{"formula": "missing O atom near the interface of a HfO2 film on Ge(001)", "case": "1.2 Å into the amorphous HfO2 from interface 1, the upper (001) face of Ge against HfO2, at a site bonded to 1 Ge + 1 Hf", "xc": "TASK", "remark": "one site in one model; one charge is only metastable; not converged with the cell's size; the same calculation in HSE06 missed its lab check", "Fermi energy relative to the Ge VBM at which charge states +1 and 0 are equally stable [eV]": -0.04}